Calculations on the dissociation of gaseous HfF(NH2) into HfF and NH2 with CCSD(T)//ωB97X-D3(BJ) (remark: not checked against measurements; the spin-orbit correction may lower a closed shell slightly too much) yield a bond dissociation energy (BDE) at 0 K of 4.44 eV.

Calculations on a Zn atom (bonded to 4 O; to 5 O without the defect; 2.49 Å from the defect) at an O vacancy holding two H (charge +2; as one H on metal and a hydroxyl; the missing O was bonded to 1 In, 1 Ga and 2 Zn; nearest metals Ga at 1.9 Å, Zn at 2.1 Å, Zn at 2.5 Å, In at 2.6 Å and Ga at 3.5 Å) in a-InGaZnO4 cooled at a rate of 3 × 10¹² K/s with r2SCAN meta-GGA (remark: not checked against measurements; a learned potential made the glass; includes a lasting rearrangement of the glass; without the cell's charged background, about 0.2 eV higher per unit of positive charge; with the core hole its sign may differ) yield an initial-state contribution to the Zn 1s binding energy shift from the average over Zn atoms in the defect-free film of 0.26 eV and a Zn 1s binding energy shift in the initial-state approximation, relative to the same atom without the defect of 0.41 eV.

Calculations on a free pair of neutral xenon atoms (lowest electronic state found, relative to the separate atoms) with scalar-relativistic Hartree-Fock (remark: the same calculation in r2SCAN missed its lab check on noble gases' repulsion below 80 eV) yield a two-body interaction energy at 0.8 Å separation of 843.9 eV, a two-body interaction energy at 0.9 Å separation of 551.6 eV, a two-body interaction energy at 1 Å separation of 368.1 eV, a two-body interaction energy at 1.1 Å separation of 253.7 eV, a two-body interaction energy at 1.2 Å separation of 180.3 eV and a two-body interaction energy at 1.3 Å separation of 131.2 eV.

Calculations on the hcp Ru (10-11)[1-210] symmetrical tilt grain boundary containing Mo (substituting for Ru, 1.52 solute atoms per nm²) with r2SCAN + Landauer transport (remark: this method missed its lab check on pure metals' clean boundaries; may not be converged) yield a change in specific resistance relative to the clean grain boundary of 0.033 fΩ m², an area-normalized resistance of 0.317 fΩ m², a mean reflection coefficient for electrons of 34.0 % and a Landauer conductance per unit cross-sectional area of 1.072 ×10¹⁵ S/m².